compound & space group & case & method & remark & result \\
\hline
(10-10)-oriented TiNi2 surface & P63/mmc & 4.1 Å film & HSE03 & - & density of electronic states g(E) within roughly 0.2 eV on either side of the Fermi level 0.983 states/eV per atom \\
(0 0 1)-oriented Rh2B surface & Pnnm & 7.9 Å film & rev-vdW-DF2 & - & density of electronic states g(E) within roughly 0.2 eV on either side of the Fermi level 1.047 states/eV per atom \\
(1 1 0)-oriented YZn4Ga2 surface & Cmmm & 3.9 Å film & r²SCAN & - & density of electronic states g(E) within roughly 0.2 eV on either side of the Fermi level 0.586 states/eV per atom \\
(1 1 0)-oriented Ti2MoSb surface & P4/mmm & 4.8 Å film & r2SCAN+SOC & - & density of electronic states g(E) within roughly 0.2 eV on either side of the Fermi level 1.094 states/eV per atom \\
Zr2NbBi & P4/mmm & (110) surface, 15.5 Å film & PBEsol & - & density of electronic states g(E) within roughly 0.2 eV on either side of the Fermi level 0.773 states/eV per atom \\
(1 1 0)-oriented Sc2ZrPd surface & P4/mmm & 11.6 Å film & WC & - & density of electronic states g(E) within roughly 0.2 eV on either side of the Fermi level 1.180 states/eV per atom \\
(1 1 0)-oriented FeCoPt4Ni4 surface & P4mm & 3.8 Å film & PBEsol & - & density of electronic states g(E) within roughly 0.2 eV on either side of the Fermi level 1.323 states/eV per atom; maximum site-projected spin moment 3.123 μB \\
AgCuSn & F-43m & (110) surface, 8.6 Å film & optB86b-vdW & doubtful & density of electronic states g(E) within roughly 0.2 eV on either side of the Fermi level 0.323 states/eV per atom \\